{"compound": "amino-functionalized HfO2(001) (monoclinic phase, μ-NH2 coverage 3.8/nm², μ-OH coverage 3.8/nm²)", "system": "reaction O-H* + MoCl5 → O-MoCl4* + HCl, in-plane cell area 1.06 nm², pressure of the gas 10 Pa", "method": "transition-state theory on rev-vdW-DF2//r2SCAN+rVV10", "remark": "this method missed its lab check on sticking probabilities; the slab has a lower form; with estimated vibrations", "log10 kr (reverse reaction, kr in s⁻¹) at 250 °C": 10.5, "log10 of the reactive sticking probability at 250 °C": 0.0}
{"compound": "clean (110) surface of tungsten", "system": "reaction TaCl5 → TaCl4* + Cl* at a full inhibitor layer of butanethiol (bound by BuSH → C4H9S* + ½ H2; 6.1 per nm²), A = 1.48 nm² per cell", "method": "r2SCAN+rVV10", "remark": "an unconfirmed saddle; the inhibitors move aside, over an unknown barrier", "Bader partial charge on the reacting Ta atom in the transition-state structure [e]": 1.86, "Bader partial charge on the reacting Cl atom in the transition-state structure [e]": -0.66}